lithium metaborate (P41212) by G0W0 with the Bethe-Salpeter equation (from r2SCAN) → energy of the lowest direct exciton by G0W0 and the Bethe-Salpeter equation 10.39 eV, computed binding energy of the exciton that the optical gap counts 1.28 eV
TcCaO3 (R-3c) by r2SCAN meta-GGA → largest atomic moment 1.51 μB, magnetisation 0.00 T, lead of parallel spins over the best other order -278.3 meV per magnetic atom
LaPCl (C2/m) by r2SCAN+rVV10 → net magnetic moment 0.0 μB/atom
Mo2BaK2O8 (R-3m) by r2SCAN meta-GGA → net magnetic moment 0.0 μB/atom